DFT results

Ga4TaNb3O16 (C2, monoclinic) / DD-r2SCANH / computed minimum direct band gap 5.546 eV